Calculated properties

With r2SCAN on HSE06 geometries, we obtain for C on O's site next to Y on Hf's site in HfO2 (Pca21) (charge 0, spin 1/2, on the O site with 4 Hf at a mean 2.18 Å, about C1 symmetry, nucleus: O with 1 C at 1.44 Å and 4 Hf at 2.16 to 2.74 Å, 1.44 Å from the atom with the most spin) (remark: the electron may be partly the host's own; in a test radical the isotropic part was over 25% off the all-electron value) an a_iso(¹⁷O) of -21.8 MHz and an anisotropic ¹⁷O hyperfine coupling constant b (A∥ = a + 2b) of -16.9 MHz.